Crystal  Symmetry  Case  Functional  Remark  Surface energy [J/m²]
Au2Ag7Ga2  C2/m  (010) surface, 12.0 Å film  HSEsol  doubtful: it includes the strain energy of another functional's geometry  1.24